Calculated properties

Within AFQMC, Ag2BaSrSb2 (silver barium strontium antimonide) (No. 115) is found to have a cohesive energy (E_coh) of 3.035 eV/atom.